First-principles data

O substituting for S (3-fold site) in Ir3S8 [R-3] (1 in 24) was studied in DFT-HSE06 (remark: doubtful: the cells may differ in a second way, such as a distortion that only some of them made, so their differences needn't come from the stated change), where its electronic DOS in a window of about ±0.4 eV centered on the Fermi energy equals 0.119 states/eV per atom.